Formula & System & Functional & Remark & O 1s XPS binding energy shift (initial-state approximation) referenced to the mean of all O sites in the defect-free film [eV] & Initial-state oxygen 1s core-electron binding energy minus that of the same atom without the defect [eV] \\
\hline
amorphous InGaZnO$_4$ with a low mass density of 4.75 g cm⁻³ & O atom (bonded to 2 Ga and 1 Zn; 2.82 Å from the defect) (the lower in shift of 2 such) at an O vacancy (charge 0; the missing O was bonded to 1 In, 1 Ga and 1 Zn; nearest metals Ga at 1.5 Å, In at 1.9 Å, Zn at 2.2 Å, Ga at 3.3 Å and Ga at 3.4 Å) & r2SCAN & not checked against measurements; a learned potential made the glass; with the core hole its sign may differ & -0.39 & -0.11 \\